With DFT-r2SCAN, we obtain for AgIrZr₄ (P4/mmm) a mean Bader basin volume (Zr) of 18.3 Å³, a mean Bader basin volume (Ir) of 25.0 Å³ and a mean Bader basin volume (Ag) of 24.3 Å³.
With DFT-r2SCAN, we obtain for Al₆Ag₆Y (Immm) a unscreened plasma energy of free electrons of 5.19 eV, a least unscreened plasma energy over polarisations of 4.72 eV, a lowest plasmon of 12.48 eV, a plasmonic quality −ε1/ε2 at 633 nm of 0.13, a sunlight absorbed by an opaque piece of 36 % and a daylight through a 10 nm film of 19 %.
With r2SCAN+rVV10, we obtain for Sr₂SbAs₂ (P4/mbm) a daylight through a 10 nm film of 33 %, a width of hyperbolic range of 0.00 eV and a mean interband ε2 from 800 to 2500 nm of 29.
With r2SCAN+rVV10, we obtain for Bi₅HfLa₃ (P6₃/mcm) a nearest neighbours (Hf–Bi) of 3.01 Å, a nearest neighbours (Bi–Bi) of 3.25 Å and a nearest neighbours (La–Bi) of 3.31 Å.
With DFT-HSE06, we obtain for Ru₂Si (I4/mmm) a calculated band gap of 0.0 eV.
With r2SCAN+U, we obtain for VSnMg₃₀O₃₂ (P4/mmm) a calculated band gap with spin-orbit coupling of 2.39 eV.
Calculations on Y2ScVO6 (R3) with r2SCAN+U yield a hole mass (along c) of 16 m_e.
Calculations on C14H20N2O3 (C2) with r2SCAN+rVV10 yield a mean Bader basin volume (C) of 8.7 Å³, a mean Bader basin volume (H) of 5.6 Å³, a mean Bader basin volume (O) of 16.3 Å³ and a mean Bader basin volume (N) of 13.0 Å³.
With DFT-HSE06, we obtain for CsNH₂ (P1) a calculated band gap of 3.1 eV.
Calculations on Rh₂NiY₂Si₃ (Amm2) with DFT-r2SCAN yield a plasma frequency of 4.01 eV, a rms Fermi velocity of 5.17 ×10⁵ m/s, a resistivity times mean free path of 16.6 ×10⁻¹⁶ Ω m², a lowest plasma frequency of 3.42 eV, a highest plasma frequency of 4.73 eV and a resistivity times mean free path along best axis of 14.1 ×10⁻¹⁶ Ω m².
With r2SCAN+rVV10, we obtain for MgSb₄Se₇ (P3̄m1) a field gradient Vzz (Mg) of 0.142 ×10²¹ V/m², a field gradient's asymmetry (Mg) of 0.00, a quadrupole coupling size (Mg) of 0.681 MHz and a highest NQR line (Mg) of 0.204 MHz.
Calculations on AlScSi (Pnma) with DFT-r2SCAN yield a volume of 17 Å³/atom.